Simulation summary

Task: estimate the ωB97X-D3(BJ) result for the saddle point for the gas-phase In(CH₃)₃ + BBr₃ → In(CH₃)₂Br + BBr₂CH₃ ligand-exchange reaction (singlet PES).
Answer: magnitude of the imaginary wavenumber 311 cm^-1 and q_Hirshfeld (first reactant fragment) -0.05 e